Task: estimate the r²SCAN result for MnPt5 (space group Cmmm).
Answer: noncollinear stabilization energy relative to the most stable collinear configuration 0.0 meV per magnetic atom, frozen-geometry noncollinear (NCL) energy gain 0.0 meV per magnetic atom, energy lowering from the most stable planar or collinear to a non-coplanar spin structure 0.0 meV per magnetic atom, stabilisation energy of the lowest-energy order found (collinear or non-collinear) with respect to the candidate's own magnetic order 10.3 meV per magnetic atom, net magnetization per magnetic atom after relaxation of the spin directions 0.00 μB and magnetisation with non-collinear order allowed 0.00 T

Task: estimate the r²SCAN result for CaFeO3 (space group Pnma).
Answer: noncollinear stabilization energy relative to the most stable collinear configuration 0.0 meV per magnetic atom, frozen-geometry noncollinear (NCL) energy gain 0.0 meV per magnetic atom, energy lowering from the most stable planar or collinear to a non-coplanar spin structure 0.0 meV per magnetic atom, stabilisation energy of the lowest-energy order found (collinear or non-collinear) with respect to the candidate's own magnetic order 0.0 meV per magnetic atom, net magnetization per magnetic atom after relaxation of the spin directions 3.89 μB and magnetisation with non-collinear order allowed 0.86 T